First-principles data

crystal	space group	case	method	average distance from the dopant site to its 12 nearest neighbors [angstrom]	atomic volume change ΔΩ/Ω0 [%]
SrY2Sn9	P4/mmm	Al substituting for Sn (site 1 of 4), 1 in 18	DFT (r2SCAN)	3.345	-1.297
4H-Ag	P63/mmc	Mo substituting for Ag (site 1 of 2), 1 in 36	DFT-PBEsol	2.853	-0.022